Calculated properties

MACE-MPA-0 (machine-learned potential) predicts that monoclinic barium bismuth antimonide Ba4Bi7Sb (space group P2/m, #10) has a frequency of the highest optical mode at Γ in the computed cell of 101.4 cm-1 and an energy of mixing ΔE_mix (reference states: BaBi2 and BaSb2, both in space group Fd-3m) of 0.680 meV/atom.

PET-MAD-S 1.6 (machine-learned potential) gives orthorhombic scandium indium zinc nitride ScIn3Zn2N2 (space group Amm2, #38) a frequency of the highest optical mode at Γ in the computed cell of 485.2 cm-1.

MACE-MPA-0 (machine-learned potential) gives SrMgZn3O5 (space group Cm) a frequency of the highest optical mode at Γ in the computed cell of 532.6 cm-1.

SevenNet-l3i5 (machine-learned potential) predicts that monoclinic SrCaSb2O2Se3 (space group Cm, #8) has a frequency of the highest optical mode at Γ in the computed cell of 601.0 cm-1.